compound & case & functional & remark & minimum interatomic distance between Mo of the adsorbed molecule and O of the substrate surface [Å] & vertical distance of the precursor's Mo above the undisturbed layer's highest heavy atom [Å] & Bader net charge of the adsorbate [e] \\
\hline
Mo native oxide, modeled as a-MoO$_{3}$ with 4.1 OH/nm² & MoCl5 adsorbed on a full inhibitor layer of aniline (bound by aniline + OH* → C6H6N* + H2O; 2.7 per nm²), cell footprint 1.46 nm² & r2SCAN+rVV10 & one patch of a glass that a learned potential made & 2.06 & -1.6 & -0.13 \\